Simulation summary

additional N atom in a-W2C, in one cell, at the highest saddle of the easiest endless path, with nearby atoms W 2.04, W 2.05, W 2.07, W 2.32, W 2.37, W 2.56 Å away by r2SCAN meta-GGA (remark: a learned potential made the glass) → imaginary vibrational wavenumber of the nitrogen atom in a frozen host matrix, lowest of three modes 251 cm⁻¹, N vibrational frequency (host atoms fixed, middle of three modes) 594 cm⁻¹, frequency of the highest of three localized N vibrations with the host held fixed 661 cm⁻¹